## alpha-aluminium oxide in R-3c, Cl_O-Cl_O, charge +1, spin 1/2, about C1 symmetry, nucleus: O with 4 Al at 1.87 to 1.97 Å, 2.61 Å from the atom with the most spin
HSE06 hybrid DFT results
remark: this charge is never the stable one
smallest-magnitude principal value of the ¹⁷O hyperfine tensor: -110 MHz
¹⁷O principal hyperfine coupling constant (middle by magnitude): -110 MHz
¹⁷O A-tensor eigenvalue of largest magnitude: -146 MHz
core spin-polarisation contribution to A_iso(¹⁷O): 7.79 MHz

## HfZrO4 in Pc, Ga on Hf's site next to W on Hf's site, polar orthorhombic phase, Hf and Zr in alternate (001) planes, charge 0, spin 1/2, about C1 symmetry, nucleus: O with 1 W at 1.94 Å, 1 Hf at 2.22 Å and 1 Zr at 2.22 Å, 1.94 Å from the atom with the most spin
HSE06 hybrid DFT results
smallest-magnitude principal value of the ¹⁷O hyperfine tensor: 8.25 MHz
¹⁷O principal hyperfine coupling constant (middle by magnitude): 10.2 MHz
¹⁷O A-tensor eigenvalue of largest magnitude: -18.0 MHz
core spin-polarisation contribution to A_iso(¹⁷O): 4.89 MHz

## α-quartz SiO2 in P3221, S on O's site next to interstitial Cu, charge 0, spin 1/2, about C1 symmetry, nucleus: O with 2 Si at 1.61 to 1.66 Å, 2.86 Å from the atom with the most spin
HSE06 hybrid DFT results
remark: this charge is never the stable one
smallest-magnitude principal value of the ¹⁷O hyperfine tensor: -52.3 MHz
¹⁷O principal hyperfine coupling constant (middle by magnitude): -53.4 MHz
¹⁷O A-tensor eigenvalue of largest magnitude: -105 MHz
core spin-polarisation contribution to A_iso(¹⁷O): 13.4 MHz

## cubic yttrium(III) oxide, Ge_Y-N_O, charge +3, spin 1/2, on the Y site with 6 O at a mean 2.28 Å, about C1 symmetry, nucleus: O with 1 Ge at 1.93 Å and 3 Y at 2.35 to 2.40 Å, 2.93 Å from the atom with the most spin
HSE06 hybrid DFT results
smallest-magnitude principal value of the ¹⁷O hyperfine tensor: -1.57 MHz
¹⁷O principal hyperfine coupling constant (middle by magnitude): -1.72 MHz
¹⁷O A-tensor eigenvalue of largest magnitude: -8.48 MHz
core spin-polarisation contribution to A_iso(¹⁷O): 1.60 MHz